First-principles data

- ScIn₂AlO₆ (space group #8), -1% biaxial strain in the (010) plane: LDA maximum first-shell Sc–neighbour separation r_max 2.172 Å, lattice strain perpendicular to the (010) planes 0.737 %
- ScAl₅N₆ (space group #12), +2% uniaxial strain along [010]: PBEsol maximum first-shell Sc–neighbour separation r_max 2.162 Å, ⟨ε⊥⟩ -0.325 %
- ScTaO₄ (space group #7), -1% biaxial strain in the (010) plane: r²SCAN maximum first-shell Sc–neighbour separation r_max 2.239 Å, lattice strain perpendicular to the (010) planes 0.716 %
- Sc2In3AlN6 (space group Pmm2), at 2 GPa: PBEsol maximum first-shell Sc–neighbour separation r_max 2.274 Å, volume change -0.981 %